Simulation summary

Ba4HfZrO8 [Cmmm] by HSE06 => enthalpy of mixing ΔH_mix from the I4/mmm end members Ba2ZrO4 and Ba2HfO4 -0.045 meV/atom